{"compound": "clean In2O3(111) (bixbyite, space group Ia-3)", "system": "Cl atom (bonded to 2 In of the surface) of reacted Cl2 (split into Cl (on O) and Cl (on In)), adsorbate coverage of 0.56 per nm²", "method": "r2SCAN on r2SCAN+rVV10 geometries", "remark": "other products may be lower", "net Bader charge of the chlorine atom in the ground state [e]": -0.67, "Bader charge on Cl in the core-hole state, including the charge of the hole [e]": 0.03, "Bader electron gain ΔN of the adsorbate in response to core ionization (overestimates the transferred charge)": 0.29}
{"compound": "a-In–Ga–Zn–O with cation ratio In:Ga:Zn = 3:1:2", "system": "In atom (bonded to 5 O; to 6 O without the defect; 3.19 Å from the defect) at an O vacancy holding two H (charge +2; as one H on metal and a hydroxyl; the missing O was bonded to 4 In; nearest metals In at 2.1 Å, In at 2.3 Å, In at 2.3 Å, In at 2.6 Å and Ga at 3.5 Å)", "method": "r²SCAN", "remark": "not checked against measurements; a learned potential made the glass; without the cell's charged background, about 0.2 eV higher per unit of positive charge; with the core hole its sign may differ", "initial-state chemical shift of the In 1s binding energy from its mean in the defect-free film [eV]": -0.48, "In 1s binding energy shift in the initial-state approximation, relative to the same atom without the defect [eV]": -0.12}
{"compound": "orthorhombic (Pca2_1) Hf0.5Zr0.5O2(001) ferroelectric capacitor with Ti-terminated TiN(111) electrodes at zero bias", "system": "8 cation planes thick, ordered alloy, rock-salt TiN strained to fit the film, abrupt single-domain model, polarization counted from cubic fluorite, polarized from bottom to top, with one O vacancy between cation planes 2 and 3 from the bottom, on a site that is threefold in the bulk, one per 79 Å², neutral cell", "method": "LDA on r2SCAN+rVV10 geometries", "remark": "not checked against measurements; the film became distorted at an interface", "uncorrected energy cost of creating a vacancy, taking O2 at 0 K as the reference state [eV]": 6.79}
{"compound": "SiH(CH3)3 adsorbed on N(CH3)2-precovered Mo(110) with 4.5 N(CH3)2 per nm²", "system": "supercell area of 1.12 nm²", "method": "optB88-vdW//rev-vdW-DF2", "remark": "the same calculation in rev-vdW-DF2 missed its lab check on clean surfaces; an adsorbed state may be short-lived; it may split as it lands", "adsorption energy relative to that on the clean surface (positive = destabilized) [eV]": 0.00}
{"compound": "free-standing Hf0.5Zr0.5O2 slab (parent phase: monoclinic P21/c, orientation: (001), cation layers: 6)", "system": "Hf and Zr in alternate planes, 2×1 cell, bare, doped with 1 N for O and 1 F for O per 53 Å² cell, dopants in the middle layers", "method": "r2SCAN+rVV10", "remark": "not checked against measurements", "d_min(F–N) [angstrom]": 3.87, "average change in the vectors between bonded atoms far from any dopant [angstrom]": 0.02}
{"compound": "4H-SiC", "system": "Si-site Ta (Ta_Si), 4H polytype, charge 0, spin 1/2, on the quasi-cubic site of Si, about C1 symmetry, nucleus: Si with 4 C at 1.85 to 1.89 Å, 3.18 Å from the atom with the most spin, mean of 2 alike", "method": "HSE06", "remark": "not fully relaxed; the isotropic part lacks core polarization", "weakest principal silicon-29 hyperfine coupling [MHz]": -28.1, "²⁹Si principal hyperfine coupling constant (intermediate in magnitude) [MHz]": -28.4, "silicon-29 hyperfine interaction along the principal axis of strongest coupling [MHz]": -32.9}
{"compound": "ligand-exchange equilibrium [Sb(OH)6]⁻ + H3PO4 ⇌ [Sb(H2PO4)(OH)5]⁻ + H2O in water", "system": "ligand, in any protonation state: phosphate", "method": "DLPNO-CCSD(T)/CBS//B3LYP-D4 plus ωB97M-V/SMD solvation with no outer waters", "remark": "not checked against measurements, and ωB97M-V/SMD's mean absolute error on binding constants is 9.3 log units", "log K at 25 °C": 8.0}
{"compound": "gas-phase abstraction Si(CH3)3(N(CH3)2) + O → Si(CH3)3(N(CH2)(CH3)) + OH", "method": "CCSD(T)//ωB97X-D3(BJ)", "ΔrH(298 K) [kJ/mol]": -45.1}
{"compound": "α-quartz SiO2(0001) with 9.7 geminal silanols per nm²", "system": "band of the antisymmetric C-H stretch of CH3 bonded to Si (6 modes per cell) at the reacting site after the step O-H* + SiMe3(NMe2) → O-SiMe3* + HNMe2, 1.4 nm² surface cell", "method": "PBEsol", "remark": "the product may have lower forms", "average length of the stretching bonds [angstrom]": 1.103}
{"compound": "H3PO4-assisted hydrolysis of the Si–Si bond in the silicon cluster model SiHF2-SiH3 in aqueous solution", "system": "3 additional explicit H₂O, etchant at 1 mol L⁻¹, associative reaction path", "method": "ωB97M-V/SMD//B3LYP-D4", "remark": "this method missed its lab check", "Δ‡G at 25 °C (greatest increase from the reactants or any preceding local minimum) [kJ/mol]": 101.0, "log₁₀(k_TST/s⁻¹) per bond (25 °C, [etchant] = 1 M)": -4.9, "Eyring log(k2/M⁻¹ s⁻¹) per bond at 25 °C and infinite dilution": -4.9}
{"compound": "Si dangling bond (backed by three O) near the interface of SiO2 on Si(001) under 1.5% biaxial compression", "system": "3.6 Å into the amorphous SiO2 from interface 2, total charge 0, reaction: Si• + H2 → Si-H + H", "method": "r2SCAN+rVV10", "remark": "one path at one site in one model; the same calculation in HSE06 missed its lab check", "activation barrier in the forward direction [eV]": 0.46, "activation energy of the reverse reaction [eV]": 0.08, "energy difference between final and initial states, E_f − Ei [eV]": 0.38}
{"compound": "Pca2_1 HfO2 (111) slab in vacuum (10 cation layers)", "system": "c as the polar axis, uptake of 4 H2O per surface plus transfer of 1 H⁺ from the positive to the negative surface, cell area 45 Å²", "method": "r2SCAN+rVV10", "remark": "not checked against measurements", "cation layer 7–8 spacing change vs. bulk (layer 1 at the positive polar face) [%]": 0.0, "cation layer 8–9 spacing change vs. bulk (layer 1 at the positive polar face) [%]": 0.0, "cation layer 9–10 spacing change vs. bulk (layer 1 at the positive polar face) [%]": -0.3}
{"compound": "hydroxylated MgO(111), with 13.1 bridging OH per nm²", "system": "band of the antisymmetric Mg-O stretch of O bonded to Hf and three Mg (one mode per cell) at the reacting site after the step O-H* + Hf(NMe2)4 → O-Hf(NMe2)3* + HNMe2, 0.9 nm² surface cell", "method": "r2SCAN+rVV10", "remark": "the product may have lower forms", "average length of the stretching bonds [angstrom]": 2.022, "longitudinal Cartesian force constant between the bonded atoms [eV/Å²]": 3.7}
{"compound": "Sc(CH3NCH2) adsorbed on Sc/Si-terminated ScSi(010) (axes c < a < b)", "method": "RPBE//rev-vdW-DF2", "remark": "the same calculation in rev-vdW-DF2 missed its lab check", "formation energy referenced to solid Sc and gas-phase CH4, NH3 and H2 [eV]": 2.21}
{"compound": "GaN", "system": "defect pair of Ga-site Al and interstitial F (Al_Ga–F_i), charge 0, spin 1/2, about Cs symmetry, nucleus: Ga with 4 N at 1.88 to 1.95 Å, 1.88 Å from the atom with the most spin", "method": "r2SCAN on HSE06 geometries", "remark": "this charge is never the stable one", "⁶⁹Ga quadrupole coupling constant [MHz]": 18.3, "integrated spin magnetization in the atom's Voronoi volume [electrons]": -0.006}
{"compound": "Ge", "system": "defect pair of Si at a substitutional site and interstitial H (Si_Ge–H_i), most stable configuration of each charge state", "method": "r²SCAN", "relaxation volume ΔV_rel of the +1 charge state, Fermi energy at the valence band edge [Å³]": 9.6, "Ω_rel for q = +1 with EF at the conduction-band minimum [Å³]": 17.1, "biaxial strain coefficient of the formation energy ((001) plane, tensile strain positive) in charge state +1, Fermi energy at the valence-band maximum [meV/%]": -56, "strain sensitivity of the defect formation energy under [110] uniaxial tensile stress, signed minimum over orientations (q = +1, Fermi level at VBM) [meV/%]": -43, "strain coefficient of the formation energy (tension positive) for uniaxial loading along [110] with free lateral relaxation, most positive over orientations, charge +1, Fermi level at EV [meV/%]": -12}
{"compound": "Ca2Pt2Cd", "space_group": "Immm", "method": "r²SCAN", "a [angstrom]": 4.4431, "cell length b [angstrom]": 5.879, "c lattice constant [angstrom]": 8.5267}
{"compound": "short-circuited thin-film capacitor of (001)-oriented P4mm PbZr0.5Ti0.5O3 contacted by the LaO planes of two LaNiO3(001) electrodes", "system": "17-cation-plane film ending in (Zr,Ti)O2, chemically ordered alloy, cubic perovskite LaNiO3 lattice-matched to the film, atomically abrupt single-domain model", "method": "LDA on r2SCAN+rVV10 geometries", "remark": "the same calculation in HSE06 missed its lab check; the electrode is strained by up to 5.1%; sensitive to spin; carriers spilled into the film in r2SCAN+rVV10, so barriers and fields reflect a pinned band edge, not the interface", "Φn (P pointing away from the interface) [eV]": 1.58, "n-type SBH (polarization into the interface) [eV]": -0.11, "Schottky barrier for holes ΦBp (P away from the contact) [eV]": 0.80, "hole barrier height for polarization directed toward the interface [eV]": 2.48}
{"compound": "Si on C's site near the interface of nitrided SiO2 on the polar faces of 4H-SiC", "system": "6.4 Å into the 4H-SiC from interface 1, the Si face, (0001), of 4H-SiC against nitrided SiO2, at a site bonded to 4 Si, Fermi level at the VBM of 4H-SiC, against Si and graphite", "method": "HSE06", "remark": "one site in one model; not checked against measurements", "E_form(q = +2) [eV]": 4.00, "E_form(q = +1) [eV]": 3.91, "E_form(q = 0) [eV]": 4.31}
{"compound": "reaction Ir(EtCp)(cod)* → Ir(cyclo[C(CHCH3)CHCHCHCH])(cod)* + H* on Ir(211) precovered with 1.1 (EtCp) per nm²", "system": "1.82 nm² cell, cod: 1,5-cyclooctadiene", "method": "r2SCAN+rVV10//rev-vdW-DF2", "remark": "the same calculation in rev-vdW-DF2 missed its lab check on clean surfaces' barriers; the layer rearranges into a higher form than its reference, and a lower one may exist; an adsorbate's ring lies on the surface, and has nearly left its metal; the search may have missed a lower arrangement of the layer", "activation energy (Ea) relative to the adsorbed reactant state [eV]": 0.73}
{"compound": "Si2CN4", "space_group": "Aea2", "system": "Ca on Si's site", "method": "r²SCAN", "remark": "this charge state isn't settled", "calcium Bader net charge at a total defect charge of +4 [e]": 1.66, "calcium Bader net charge at a total defect charge of +1 [e]": 1.60, "calcium Bader net charge at a total defect charge of -2 [e]": 1.55}
{"compound": "RuAl", "space_group": "Pm-3m", "system": "Al-site Ca (Ca_Al)", "method": "r²SCAN", "partial charge on calcium from Bader analysis [e]": 1.12, "atomic magnetic moment of calcium [μB]": 0, "relaxation volume ΔV_rel [Å³]": 10.3, "nearest Ca–Ru separation [angstrom]": 2.70, "nearest Ca–Al separation [angstrom]": 3.00}
{"compound": "HfN(111) surface", "space_group": "Fm-3m", "system": "Hf site 1.02 Å under the highest surface atom, stepped slab, 15.7 Å thick, 3.20 × 5.54 Å² cell", "method": "r²SCAN", "remark": "r2SCAN probably overstates the clean faces' magnetism", "partial charge from Bader analysis [e]": 1.54, "nearest Hf–N separation [angstrom]": 2.016}
{"compound": "MoC", "space_group": "P-6m2", "system": "Os diffusion by exchange with a vacancy, Mo-substitutional, in a pair with V_Mo, rich limits at Δμi = 0 or zero vacancy formation energy, whichever is reached first, without other compounds", "method": "PBEsol on r2SCAN geometries", "remark": "the same calculation in r2SCAN missed its lab check; diffusion in real samples may be far faster", "activation energy for diffusion including vacancy formation in the molybdenum-rich limit [eV]": 9.55, "activation energy for diffusion including vacancy formation in the carbon-rich limit [eV]": 9.10}